Simulation summary

With r²SCAN + SOC, we obtain for Y2CoAu in Amm2, No. 38 a magnetic anisotropy constant K of 0.25 MJ/m³ and a magnetic anisotropy energy (MAE) of 0.14 meV per magnetic atom.